| crystal | space group | method | remark | excess enthalpy over a mechanical mixture of R-3m Pb4S3 and R-3m Pb4Se3 [meV/atom] |
|---|---|---|---|---|
| ordered Pb4Se1.5S1.5 | C2/m, monoclinic | HISS | doubtful: it includes the strain energy of another functional's geometry | 4.067 |
| Pb4SeS2 | C2/m | HISS | doubtful: it includes the strain energy of another functional's geometry | 1.062 |